DFT results

elementary step MoO2Cl2* → MoOCl2* + O* on NH-covered Mo(110) with 7.1 preadsorbed NH per nm², 1.12 nm² cell | harmonic transition-state theory on RPBE//rev-vdW-DF2 (remark: the layer rearranges into a higher form than its reference, and a lower one may exist; an adsorbed state may be short-lived; it may split as it lands; the layer has a lower arrangement that the search missed; the search may have missed a lower arrangement of the layer; may be too fast, as any rise to the separated fragments isn't counted) | log10 of the forward rate coefficient in s⁻¹ at 200 °C: 8.6 | log10 of the forward rate coefficient in s⁻¹ at 300 °C: 9.3 | log10 of the forward rate coefficient in s⁻¹ at 400 °C: 9.8